DFT results

## gas-phase reaction between IrF6 and GeH3 yielding IrF5 and GeH3F by abstraction
ωB97X-D3(BJ) results
Ge-F distance (new bond in the second product): 1.75 Å
Ge-F Mayer bond order (new bond in the second product): 0.92
Hirshfeld charge on the Ge in the second product: 0.41 e

## TS for the homogeneous vapor-phase exchange of ligands that converts WF6 and GeH4 into WHF5 and GeH3F, singlet path
ωB97X-D3(BJ) results
Ge-F distance (forming bond): 2.04 Å
Ge-F Mayer bond order (forming bond): 0.36